Computed values

Q: What does MACE-MPA-0 (machine-learned potential) give for a neutral interstitial H atom (H_i) in trigonal tantalum disilicide in P3_112 (Ta-rich limit, 27-atom supercell)?
A: The defect formation enthalpy ΔH_f is 0.92 eV.

Task: estimate the SevenNet-l3i5 (machine-learned potential) result for a neutral Nb vacancy in NbSi2 in P3212 (27-atom cell, Si-rich).
Answer: defect formation enthalpy ΔH_f 1.79 eV